Crystal	Case	Functional	Nearest-neighbour distance d_NN of S (neighbour: O), charge +5 [Å]	off-center distance of the S dopant, charge state +5 [Å]	Nearest-neighbour distance d_NN of S (neighbour: O), charge +1 [Å]	off-center distance of the S dopant, charge state +1 [Å]
rhombohedral YOF	S substitutional on F (SF)	r2SCAN	1.56	2.25	1.73	0.66